DFT results

r2SCAN+rVV10 predicts that the Pd<sub>3</sub>Pb<sub>3</sub>Bi<sub>4</sub>(001) surface in No. 87 has a surface energy of 0.70 J/m².

r²SCAN gives BeZnP<sub>4</sub> in No. 78 a formation energy of -0.34 eV per atom.

HSE predicts that 4H-gallium arsenide has a calculated band gap of 1.45 eV. In the lab, GaAs (phase not stated) shows a band gap of 1.42 eV (crystalline material).

r²SCAN gives NaYRu3Si3 in P4/nmm a density of 5.91 g/cm³, an energy above competing phases of 20 meV/atom, a cohesive energy of 5.51 eV/atom and a states at Fermi level of 0.24 per eV per atom.

r²SCAN gives the GdAl(230) surface in No. 57 a surface energy of 1.26 J/m².

r²SCAN gives the Zr<sub>9</sub>C<sub>6</sub>As<sub>4</sub>(0001) surface in No. 166 a surface energy of 1.43 J/m².

r²SCAN gives Sc<sub>3</sub>V<sub>11</sub>C<sub>12</sub> in No. 148 a net magnetic moment of 0.00 μB per atom.

r²SCAN predicts that BaNiO2 in Cmcm has a net magnetic moment of 0.00 μB per atom.